Calculated properties

hexagonal Ta2AlC(0001) grown on cubic Ge(111) was studied in r2SCAN+rVV10, where its minimum atom–atom distance between film and substrate equals 2.63 angstrom and its interface dipole potential equals 0.530 eV.
Within r2SCAN+rVV10 with HSE06 band edges, the L21 Co2FeAl(110)/orthorhombic SrSnO3(001) interface, fit 2 (remark: this method failed a lab check: a barrier's change between two metals on one substrate) is found to have an n-type SBH of -0.107 eV and a p-type SBH of 3.68 eV.